{"formula": "amorphous InGaZnO4 quenched at 3 K/ps", "case": "Ga atom (bonded to 4 O; 3.61 Å from the defect) at an O vacancy (charge 0; the missing O was bonded to 3 In; nearest metals In at 1.7 Å, In at 2.1 Å, In at 2.4 Å, Ga at 2.9 Å and Ga at 3.5 Å)", "xc": "LAK on r²SCAN geometries", "remark": "such values missed their lab check; a learned potential made the glass", "C_Q(⁷¹Ga) [MHz]": 12.1}